First-principles data

CsIrO2 [P-3m1]
functional: r²SCAN
minimum optical phonon frequency ω_min at the Γ point (imaginary modes negative): 37.20 cm^-1
average ε_∞: 6.348
isotropically averaged refractive index n(λ → ∞): 2.520
Δn (n_e − n_o): -0.283

HgGePAs [I212121]
functional: r²SCAN
minimum optical phonon frequency ω_min at the Γ point (imaginary modes negative): 31.20 cm^-1
lattice thermal conductivity (κ_xx + κ_yy + κ_zz)/3 at 300 K: 1.794 W m⁻¹ K⁻¹
isotopically pure lattice thermal conductivity κ_pure at 300 K, averaged over x, y and z: 1.804 W m⁻¹ K⁻¹